Al adatom overlayer on Mo(110), surface cell area 1.12 nm² by optB88-vdW//rev-vdW-DF2 (remark: not checked against measurements; lies above a mixture of thinner and denser layers in rev-vdW-DF2) → mean formation energy per adsorbate at 3.6 per nm², against Al(s) -0.79 eV, mean formation energy per adsorbate at 5.3 per nm², against Al(s) -0.82 eV, mean formation energy per adsorbate at 7.1 per nm², against Al(s) -0.84 eV, mean formation energy per adsorbate at 8.9 per nm², against Al(s) -0.87 eV